First-principles data

compound & space group & case & method & remark & result \\
\hline
Si adatom on free-standing monolayer h-BN & - & - & r2SCAN+rVV10 & not checked against measurements & binding energy of the free neutral atom to the sheet (positive if bound) 0.75 eV \\
Sc-for-Al and O-for-N co-substitution pair at the (101̄0) 180° domain wall of wurtzite-structure AlN & - & (10-10) IDB*, defect charge q = +1, sites (0.333, 0.667, 0) and (-0.333, 0.333, 0) referred to the non-polar parent structure, wall area per defect 93 Å² & r2SCAN+rVV10 & - & shortest O bond length in the preferred domain 1.90 Å; QB(O), lower-energy domain -1.72 e \\
alpha-quartz silica & #154 & F_O center, spin magnetic moments of 0 and 1 μB in charge states +1 and 0, respectively & DD-r2SCAN & one charge is never the lowest (negative U) & configuration-coordinate difference ΔQ between the q = +1 and q = 0 equilibrium geometries 6.08 amu^½ Å; largest atomic displacement between the +1 and 0 charge states 0.92 Å \\
MoNI₂ on Mo/N-terminated β-Mo₂N(001) & - & - & optB88-vdW//rev-vdW-DF2 & the same calculation in rev-vdW-DF2 missed its lab check; some starts fell apart, so it may be short-lived & formation energy ΔEf with respect to solid molybdenum and gaseous HI, NH₃ and H₂ -3.82 eV \\